Computed values

Crystal & System & Theory & Remark & Integrated IR absorption intensity per cell, polarised along the surface normal [km/mol] \\
\hline
clean Si(001)-(2×1) surface & band of the rock of PH2 bonded to Si (one mode per cell) at the reacting site after the step PH3(g) → PH2* + H* (at the two atoms of one dimer (bare Si and bare Si)), slab model with a cell area of 2.4 nm² & rev-vdW-DF2 & not checked against measurements; the product may have lower forms & 2.4 \\
amorphous SiO$_{2}$ with 4.1 OH/nm² & band of the Si-O stretch of OH bonded to Si (mixed with the motion of the slab's own bonds; the higher in wavenumber of 2 such; 2 modes per cell) at the reacting site after the step O-H* + Hf(NEtMe)4 → O-Hf(NEtMe)3* + HNEtMe, slab model with a cell area of 1.5 nm² & r2SCAN+rVV10 & not checked against measurements; one small patch, and a learned potential made the glass; the product may have lower forms & 39 \\
β-Si3N4(0001) with 6.0 NH2 and 6.0 NH per nm² & band of the symmetric N-H stretch of hydrogen-bonded NH2 bonded to Si (the lower in wavenumber of 2 such; 2 modes per cell) at the reacting site after the step N-MoF5* + NH3 → N-MoF4(NH2)* + HF (earlier: MoF6 binds at N-H and loses F as HF; one surface proton had also moved), 1.5 nm² cell & r2SCAN+rVV10 & not checked against measurements; the product may have lower forms & 11 \\